crystal & symmetry & functional & result \\
\hline
La$_{2}$NiAu$_{3}$Ga$_{4}$ & P-4m2 & r2SCAN & field gradient Vzz (La) 5.06 ×10²¹ V/m²; field gradient's asymmetry (La) 0.05; quadrupole coupling size (La) 25.2 MHz; highest NQR line (La) 5.40 MHz \\
SrPd$_{2}$Ag & R-3m & r2SCAN & electrons per atom (filled shells, Pd 4d) 9.6; band centre from the Fermi level (filled shells, Pd 4d) -2.44 eV; electrons per atom (filled shells, Ag 4d) 9.9; band centre from the Fermi level (filled shells, Ag 4d) -4.89 eV \\
Eu$_{2}$In & Pnma & r2SCAN & permittivity at 633 nm (ε1) -1.7; permittivity at 633 nm (ε2) 14 \\
MgIn$_{2}$CrF$_{6}$ & I4/mmm & r2SCAN+U & magnetisation 0.33 T \\
Zr2Al5Si & Pbam & r2SCAN & states at the Fermi level per eV per atom of its element (Zr 4d) 0.84; states at the Fermi level per eV per atom of its element (Al 3p) 0.26; states at the Fermi level per eV per atom of its element (Si 3p) 0.25 \\
LiSnSbCl$_{6}$ & P312 & r2SCAN+rVV10 shifted to the HSE06 gap & onset of direct absorption at 1 per μm 3.11 eV; computed onset above band gap 0.32 eV; onset of direct absorption at 10 per μm 3.55 eV; direct absorption at 589 nm 0.00 per μm; efficiency of an ideal solar cell 0.5 μm thick by direct absorption 3.1 % \\
Mn$_{2}$CoPt$_{8}$ & C2/m & r2SCAN & states at the Fermi level 0.72 per eV per atom \\
Sc$_{10}$In$_{3}$Sb$_{3}$ & P-62m & r2SCAN & net spin moment (with spin-orbit coupling) 1.36 μB per formula unit \\